Calculated properties

GGA-PBEsol gives SnTiBa2O6 (Amm2, no. 38) (remark: doubtful) a directional harmonic mean hole mass ⟨1/m_h*⟩⁻¹ of 1.074 mₑ.
MACE-MPA-0 (machine-learned potential) predicts that GaIn3Te4 (I422, no. 97) has a lowest Γ-point phonon frequency excluding acoustic modes (imaginary reported as negative) of -30.50 cm^-1.
PET-MAD-S 1.6+D3(BJ) (machine-learned potential) predicts that orthorhombic LuLaO3 has a mean atomic volume of 14.3 A^3/atom.
GGA-PBE predicts that W3TaO8 (Pmmm, no. 47) ((100) biaxial strain, ε = -1.5%) has a lattice parameter a of 2.782 angstrom, a unit cell dimension b of 6.954 angstrom, a cell parameter along the c axis of 6.971 angstrom, a ρ of 10.59 g cm⁻³, a mean nearest-neighbour distance of 1.977 angstrom and a distance from tungsten to the closest atom in its first coordination shell of 1.965 angstrom.
WC gives HfTiW2Mo2 (Imm2) (+2% biaxial strain in the (001) plane) a mean density of states in a window of roughly ±0.2 eV centred on E_F of 0.508 states/eV per atom, an E_strain of 11.98 meV/atom and a mean in-plane stress σ_∥ (positive = tensile) of 5.314 GPa.
PBE+D3(BJ) predicts that CuSbPI (P3m1, no. 156) has a lattice parameter a of 3.903 angstrom, a cell parameter along the c axis of 7.047 angstrom, a ρ of 6.129 g cm⁻³ and a mean nearest-neighbour distance of 2.652 angstrom.
r²SCAN predicts that LiInSn (P63/mmc) has a calculated electronic band gap of 0.00 eV.
GGA-PBEsol gives Ti2ZrHfN4 (Pmmm, no. 47) ((010) biaxial strain, ε = -0.8%) (remark: without LO-TO splitting) a highest optical phonon frequency at Γ of 648 cm^-1.
HSEsol predicts that Hf3SrBa2O9 (Cmmm, no. 65) (using the Ba2SrTi3O9 cell parameters) has a calculated electronic band gap of 5.34 eV.
GGA-PBE gives Co4TmGe2 (P42/mnm, no. 136) a ΔE_f of -0.39 eV atom⁻¹.
LDA+U predicts that Sr2HfSnO6 (I4/m) has a mean atomic volume of 13.1 A^3/atom.
GGA-PBEsol predicts that WTiO4 (Cmmm) (remark: doubtful: it includes the strain energy of another functional's geometry) has a ΔE_f of -2.52 eV atom⁻¹.
vdW-DF-cx predicts that Cr4SeTe3 (P4mm, no. 99) (remark: not the ground state) has a mean density of states in a window of roughly ±0.2 eV centred on E_F of 0.804 states/eV per atom, a spin polarization P close to the Fermi level of 56.40 % and a maximum spin magnetic moment on a single atom of 0.414 μB.
rev-vdW-DF2 gives ZnGe2ZrO5 (P3m1) a ρ of 4.649 g cm⁻³, a mean nearest-neighbour distance of 2.035 angstrom, a lattice parameter a of 3.231 angstrom, a cell parameter along the c axis of 15.09 angstrom and an average distance from the Zr site to its 6 nearest neighbors of 2.107 angstrom.
GGA-PBEsol predicts that PdPtFe2 (P4/mmm, no. 123) (spin-polarized, FM) has a mean density of states in a window of roughly ±0.4 eV centred on E_F of 0.762 states/eV per atom, a spin polarization P close to the Fermi level of -51.23 % and a maximum spin magnetic moment on a single atom of 2.980 μB.
SevenNet-l3i5 (machine-learned potential) predicts that RuFeCr2N (P4/mmm, no. 123) has a Hill shear modulus of 34.45 GPa, an E_Hill of 96.29 GPa, an elastic modulus C11 of 316.9 GPa, an elastic modulus C12 of 103.7 GPa, an elastic modulus C13 of 130.2 GPa and an elastic modulus C33 of 148.7 GPa.